Simulation summary

GGA-PBEsol gives tetragonal MgKSb (P4/nmm, no. 129) (-3% biaxial strain in the (001) plane) (remark: doubtful: the result may have an error that comes from the set-up or the analysis) an electron effective mass of 0.23 m0.
PBE+D3(BJ) predicts that monoclinic ordered In₀.₇₅Ga₀.₂₅Se (Pm, no. 6) has an electron effective mass of 0.07 m0.
GGA-PBEsol gives cubic AgLi₇O₄ (P4̄3m, no. 215) an electron effective mass of 0.53 m0.
GGA-PBEsol predicts that triclinic NbLi₄KO₅ (P1̄, no. 2) (+3% biaxial strain in the (001) plane, other dimensions held) (remark: doubtful) has an electron effective mass of 3.30 m0.
rVV10 gives a 2D slab of BiSbSeTe₂ (+4% biaxial strain in its plane) an electron effective mass of 0.08 m0.
revPBE+D3(BJ) predicts that GaPSe4 (I-4) (-3.6% biaxial strain in the (001) plane) (remark: doubtful: it relaxed to a cell whose proportions differ from the given one's by over 8%) has an electron effective mass of 0.70 m0.
GGA-PBEsol predicts that tetragonal SnZrPb₂O₆ (P4mm, no. 99) has an electron effective mass of 0.34 m0.
GGA-PBEsol predicts that monoclinic Ta₂ZrHgO₈ (Cm, no. 8) has an electron effective mass of 0.78 m0.
GGA-PBE gives GaAlP2 (P3m1) (+1.6% uniaxial strain along [0001]) an electron effective mass of 0.29 m0.
GGA-PBE gives rhombohedral LaZn₂SbO₆ (R3̄, no. 148) an electron effective mass of 0.40 m0.
GGA-PBEsol gives tetragonal SnTiCa₂O₆ (P4/mmm, no. 123) (remark: doubtful) an electron effective mass of 0.64 m0.
AM05 gives NaBaTiBiO6 (F-43m) an electron effective mass of 0.35 m0.
mBJ predicts that Hf2SnSiO8 (I-4m2) has an electron effective mass of 0.71 m0.
WC predicts that trigonal AlGa₅P₄As₂ (P3m1, no. 156) (+0.8% uniaxial strain along [11-20]) (remark: doubtful: the result may have an error that comes from the set-up or the analysis) has an electron effective mass of 0.22 m0.
GGA-PBE gives Sc3SbSeTe5 (Cm) (remark: doubtful) an electron effective mass of 0.60 m0.
GGA-PBE predicts that rhombohedral SnPbCl₄ (R3̄m, no. 166) has an electron effective mass of 0.51 m0.
r²SCAN+rVV10 gives monoclinic ZnHgMg₂S₄ (Cm, no. 8) an electron effective mass of 0.41 m0.
GGA-PBEsol gives monoclinic Lu₃GaO₆ (Cm, no. 8) an electron effective mass of 0.38 m0.
GGA-PBEsol predicts that monoclinic Sn₂Mg₅O₇ (C2/m, no. 12) (on the lattice of Mg5Zn2O7) has an electron effective mass of 0.48 m0.
PBE+D3 gives Al2AsSb (P3m1) (+2% uniaxial strain along [1-100]) an electron effective mass of 0.20 m0.
RPBE predicts that SiC (P3m1) (at 1.5 GPa) has an electron effective mass of 0.35 m0. Experimentally, SiC (phase not stated) at ambient pressure has an electron mass of 0.6 m_e (mean value).
GGA-PBE predicts that orthorhombic Sn₂PbBaO₆ (Pmm2, no. 25) (-1% biaxial strain in the (100) plane) has an electron effective mass of 0.22 m0.
GGA-PBEsol predicts that monoclinic ordered Zr₀.₅Ti₀.₅O₂ (P2/c, no. 13) (-1% biaxial strain in the (010) plane) has an electron effective mass of 0.67 m0.
rev-vdW-DF2 gives hexagonal BN (+1% biaxial strain in the (0001) plane) an electron effective mass of 0.52 m0.
LDA gives KYSn2O6 (Amm2) (at 2.5 GPa) an electron effective mass of 0.24 m0.
LDA gives tetragonal Ge₂ZrTiO₆ (I4mm, no. 107) an electron effective mass of 0.42 m0.
GGA-PBE predicts that wurtzite MgO (P6₃mc, no. 186) (+5.4% shear strain between [1-100] and [0001]) has an electron effective mass of 0.34 m0.
PBE+D3(BJ) gives orthorhombic ordered WS₀.₅Se₁.₅ (Pmn2₁, no. 31) (-0.75% biaxial strain in the (001) plane) (remark: doubtful) an electron effective mass of 0.44 m0.
rev-vdW-DF2 gives monoclinic NiN₆H₁₂O₄ (C2/m, no. 12) (+3.6% uniaxial strain along [010], other dimensions held) (remark: doubtful) an electron effective mass of 5.07 m0.
GGA-PBEsol gives orthorhombic SnGeSi₂O₈ (Pmmm, no. 47) (+3% biaxial strain in the (001) plane, other dimensions held) an electron effective mass of 0.24 m0.
SCAN predicts that ScGaN2 (P3m1) (+3% biaxial strain in the (11-20) plane) has an electron effective mass of 0.21 m0.
GGA-PBE gives hexagonal GaInO₃ an electron effective mass of 0.20 m0.